DFT results

a-InGaZnO4 model prepared by cooling at 3 K/ps, O atom (bonded to 1 In, 2 Ga and 1 Zn; 2.44 Å from the defect) at interstitial H (charge -1; as H on metal; nearest metals Ga at 1.7 Å, Zn at 1.9 Å, Ga at 2.4 Å, Ga at 2.6 Å and Ga at 3.2 Å) / DFT (r2SCAN) (remark: such values missed their lab check; a learned potential made the glass; usually not the lowest form at this charge) / ¹⁷O C_Q 0.74 MHz / electric-field-gradient (EFG) asymmetry η 0.50